Calculated properties

- HfP2O6F2 (P-3m1): r2SCAN+rVV10 mean Hf on-site force constant 434 N/m, mean P on-site force constant 1091 N/m, mean O on-site force constant 388 N/m, mean F on-site force constant 250 N/m
- RhS2O6F2 (P-1): r2SCAN+rVV10 mean Rh on-site force constant 300 N/m, mean S on-site force constant 1245 N/m, mean O on-site force constant 396 N/m, mean F on-site force constant 222 N/m
- BaAs2O6 (C2/c, No. 15): DFT-r2SCAN mean Ba on-site force constant 91 N/m, mean As on-site force constant 668 N/m, mean O on-site force constant 268 N/m
- Pb3P4O13 (P-1): DFT-r2SCAN mean Pb on-site force constant 83 N/m, mean P on-site force constant 986 N/m, mean O on-site force constant 344 N/m
- CdInBr3 (Pnma, No. 62): r2SCAN+rVV10 mean Cd on-site force constant 73 N/m, mean In on-site force constant 17 N/m, mean Br on-site force constant 49 N/m
- NaNbO3 (Pna21, No. 33): DFT-r2SCAN mean Na on-site force constant 46 N/m, mean Nb on-site force constant 475 N/m, mean O on-site force constant 202 N/m
- CrPSeS3 (C2/m, No. 12): r2SCAN+rVV10 mean Cr on-site force constant 191 N/m, mean P on-site force constant 341 N/m, mean Se on-site force constant 137 N/m, mean S on-site force constant 166 N/m
- BaRuSbO6 (P312, No. 149): DFT-r2SCAN mean Ba on-site force constant 81 N/m, mean Ru on-site force constant 590 N/m, mean Sb on-site force constant 541 N/m, mean O on-site force constant 215 N/m
- EuVO4 (I41/amd, No. 141): DFT-r2SCAN mean Eu on-site force constant 191 N/m, mean V on-site force constant 794 N/m, mean O on-site force constant 231 N/m
- Sr7Mn4O15 (P21/c, No. 14): r2SCAN+U mean Sr on-site force constant 117 N/m, mean Mn on-site force constant 470 N/m, mean O on-site force constant 184 N/m
- O1-CoO2 (P-3m1): r2SCAN+U+rVV10 mean Co on-site force constant 532 N/m, mean O on-site force constant 262 N/m
- BaGa2Te4 (Cccm): r2SCAN+rVV10 mean Ba on-site force constant 54 N/m, mean Ga on-site force constant 123 N/m, mean Te on-site force constant 93 N/m